NaSnN (P63mc), (11-20) surface, 5.0 Å film | DFT (PBEsol) | calculated smallest direct gap 0.481 eV
MnFe2Pt (Pmm2), lead incorporated on the platinum sublattice (8-fold site), 25% Pb substitution | DFT (PBEsol) | density of states within about 0.4 eV of the Fermi level 1.064 states/eV per atom | spin polarisation near the Fermi level -37.76 % | net spin moment of the cell 35.59 μB | largest spin moment on one atom 3.269 μB
LaSbTe (P4/nmm), (100) surface, 11.1 Å film | DFT (PBE) | surface energy 0.8 J/m²
HfSSe (P2_1/m) | DFT (LDA) (remark: doubtful: it includes the strain energy of another functional's geometry) | formation energy -1.5 eV per atom
hcp lead, (0001) facet, 14.6 Å thick film | MEAM (force field) | surface energy 0.4 J/m²; vs measured: Pb (Fm-3m): mean surface energy 0.61 J/m²
Mg3F2Br4 (I4/mmm), selenium incorporated on the bromine sublattice, 1-in-16 replacement | DFT (PBEsol) | lattice constant a 7.726 Å | lattice constant c 7.533 Å | mean distance from the doped site to its 3 nearest neighbours 2.679 Å | change in volume per atom -0.097 %
Sc5InN6 (C2/m), (100) facet, 14.3 Å thick film | DFT (PBE) | electron affinity 2.9 eV
Cu2Cd3Sn3O8 (C2) | vdW-DF-cx | calculated widest gap near the Fermi level 0.382 eV | calculated gap between filled and empty levels 0.382 eV
defect chalcopyrite zinc gallium telluride, neutral missing gallium atom (site 1 of 2), 35-atom supercell, elemental reference states | PET-OMat-S (machine-learned potential) | formation energy 2.6 eV
La2Ni4Si3Ge (Amm2) | DFT (PBEsol) | volume 16 Å³ per atom
alpha-vanadium(V) oxide, (010) facet, 5.8 Å thick film | DFT (PBEsol) | ionization energy 6.7 eV
B2 nickel monoaluminide, (110) facet, 4.0 Å thick film | DFT (PBE) | density of states within about 0.2 eV of the Fermi level 0.750 states/eV per atom